Computed values

the reaction HCl* → Cl* + H* on Rh(111) precovered with 7.0 Cl per nm², 1.01 nm² cell by harmonic transition-state theory on r2SCAN+rVV10//rev-vdW-DF2 (remark: the same calculation in rev-vdW-DF2 missed its lab check on clean surfaces' barriers; any barrier to entering the layer is left out; the slab's lower magnetic state isn't used) → log10 of the reactive sticking coefficient at 300 °C, neglecting site blocking by the layer -3.0